Computed values

[RPBE//r2SCAN+rVV10] H-terminated Ge(100)-(2×1) (one H per dimer atom), etch step (*Ge)2(*GeH)Ge(NH2) + H2O(g) → (*Ge)2Ge(NH2)(OH) + *GeH2 (H2O breaking the Ge-Ge dimer bond), lateral cell size: 1.28 nm² (remark: not checked against measurements): reactant adsorption energy (negative if bound) = -0.07 eV, relative energy of the product (separated reactants = 0) = 0.50 eV
[RPBE on r2SCAN+rVV10 geometries] a shorted capacitor of wurtzite AlN (0001) on Pt(111) and under Ti-ended TiN(111), 8 cation planes thick, fcc Pt and rock-salt TiN strained to fit the film, abrupt single-domain model, at the bottom electrode (remark: the same calculation in r2SCAN+rVV10 missed its lab check; an electrode reconstructed; includes any change in the interface's bonding): ΔΦ_B for electrons (P away from electrode − P toward electrode) = -0.03 eV
[LAK on r2SCAN geometries] amorphous multicomponent oxide with In, Ga and Zn cations in a mole ratio of 4:2:3, hydroxyl's H at interstitial H (charge -1; with two electrons trapped on metals) (remark: such values missed their lab check, which had only other elements; a learned potential made the glass; most sites may ionize in a larger cell; some sites include a lasting rearrangement of the glass; most sites are probably less stable than at charge +1): absolute ²H quadrupole coupling constant C_Q, averaged over the 6 sites where the attached O is coordinated by 2 In and 1 Zn = 0.241 MHz
[DFT (r2SCAN)] amorphous multicomponent oxide with In, Ga and Zn cations in a mole ratio of 2:3:1, O atom (bonded to 1 In and 2 Ga at 1.84 to 2.07 Å), pristine, quenched model 6 (remark: such values missed their lab check; a learned potential made the glass): NQCC C_Q for ¹⁷O = 5.38 MHz, asymmetry parameter of the nuclear quadrupole interaction = 0.32
[ωB97M-V/SMD//B3LYP-D4 with 12 explicit outer waters] [TiO(H2O)5]²⁺ + C3H6O3 = [Ti(C3H5O3)(OH)(H2O)3]²⁺ + 2 H2O (aqueous), ligand, in any protonation state: L-lactate (remark: not checked against measurements, and ωB97M-V/SMD's mean absolute error on binding constants is 2.5 log units): log K value for the reaction at 25 °C = 3.8, standard Gibbs energy of reaction (Δ_rG°) at 25 °C = -21.8 kJ mol⁻¹
[CCSD(T)//ωB97X-D3(BJ)] O⁻ production by DEA to gas-phase OsOF4 with OsF4 as the neutral fragment (remark: not checked against measurements; some of this molecule's thresholds have a large triples correction; a ground state's spin is unsure): thermodynamic threshold (T = 0 K) = 3.35 eV
[harmonic transition-state theory on RPBE//rev-vdW-DF2] reaction Co(iPr-amd)2* → Co(CH3CH(CH3)NC(CH3)NC(CH3)CH3)(iPr-amd)* + H* on Co/Si-terminated CoSi(100) precovered with 10.2 H per nm², 1.56 nm² cell, iPr-amd: N,N'-diisopropylacetamidinate (remark: close to its periodic image, so may depend on the cell's size; the barrier may be far too high, as the path may not begin at the reactant's lowest pose; may be too fast, as any rise to the separated fragments isn't counted; may be bound too weakly, as this method favours another spin; the reactant is unbound in this method, so this means little): lg(k_fwd/s⁻¹) at 200 °C = 5.8, lg(k_fwd/s⁻¹) at 300 °C = 7.1, lg(k_fwd/s⁻¹) at 400 °C = 8.0
[DD-PBE0 on HSE06 geometries] wurtzite GaN in P63mc, Mn on Ga's site next to a vacancy of N, charge +1, spin 2, about Cs symmetry, nucleus: Ga with 3 N at 1.93 to 1.95 Å, 3.26 Å from the atom with the most spin, mean of 2 alike (remark: the isotropic part lacks core polarization): gallium-69 contact hyperfine constant = 15.3 MHz, axial hyperfine coupling constant b of ⁶⁹Ga (with A∥ = a + 2b) = 1.39 MHz